Calculated properties

[ωB97M-V/SMD//B3LYP-D4] fifth transition state in the aqueous cleavage of the Si-H bond of SiF3-H by HF2⁻ with NH4⁺, 3 further explicit waters, etchant at 1 mol/L, its parts already together, associative path; at this point: Si-H breaks and H transfer: Wiberg bond order between the central Si and the leaving H = 0.33, IAO charge on the central Si atom = 1.95 e, IAO partial charge of the leaving hydrogen atom = -0.23 e
[ωB97M-V/SMD//B3LYP-D4] first transition state in the aqueous oxidation of the Si-H bond of Si-H at a corner of a ten-atom cage cut from silicon and capped with H, as on a (111) face (a cluster model of silicon) by H2O2 with NH3, 3 further explicit waters, etchant at 1 mol/L, its parts already together, multistep oxidation; at this point: Si-O forms: Wiberg bond order between the central Si and the leaving H = 0.93, IAO charge on the central Si atom = 0.19 e, IAO partial charge of the leaving hydrogen atom = -0.11 e, Wiberg bond order of the Si–O bond being formed = 0.14
[ωB97M-V/SMD//B3LYP-D4] second transition state in the aqueous oxidation of the Si-H bond of SiH(SiH3)F-H (a cluster model of silicon) by peracetic acid, 3 further explicit waters, etchant at 1 mol/L, multistep oxidation; at this point: H-O forms, Si-H breaks, O-O breaks and H transfer: Wiberg bond order between the central Si and the leaving H = 0.61, IAO charge on the central Si atom = 1.01 e, IAO partial charge of the leaving hydrogen atom = -0.20 e
[ωB97M-V/SMD//B3LYP-D4] first transition state in the aqueous oxidation of the Si-H bond of Si(OSiH3)(SiH3)2-H (a cluster model of silicon's native oxide) by H2O2 with HF, 3 further explicit waters, etchant at 1 mol/L, its parts already together, multistep oxidation; at this point: Si-O forms and 3 H transfers: Wiberg bond order between the central Si and the leaving H = 0.90, IAO charge on the central Si atom = 0.68 e, IAO partial charge of the leaving hydrogen atom = -0.17 e, Wiberg bond order of the Si–O bond being formed = 0.44
[ωB97M-V/SMD//B3LYP-D4] the intermediate in the aqueous oxidation of the Si-H bond of SiH(GeH3)(OH)-H (a cluster model of SiGe) by HO2⁻, 3 further explicit waters, etchant at 1 mol/L, multistep oxidation; at this point: adduct: Wiberg bond order between the central Si and the leaving H = 0.88, IAO charge on the central Si atom = 0.93 e, IAO partial charge of the leaving hydrogen atom = -0.21 e
[ωB97M-V/SMD//B3LYP-D4] second intermediate in the aqueous cleavage of the Si-H bond of Si(SiH3)F2-H (a cluster model of silicon) by acid hydrolysis with H3O⁺, 3 further explicit waters, etchant at 1 mol/L, associative path; at this point: adduct: Wiberg bond order between the central Si and the leaving H = 0.86, IAO charge on the central Si atom = 1.31 e, IAO partial charge of the leaving hydrogen atom = -0.21 e, bond order (Wiberg) of the new Si–O linkage = 0.63